Calculated properties

| Crystal | Space group | Case | Method | Core-electron binding energy (CEBE) measured from the VB top [eV] |
|---|---|---|---|---|
| Sr6Se5S | #12 | Se 3d5/2 core level | DFT-HSE06 | 51.61 |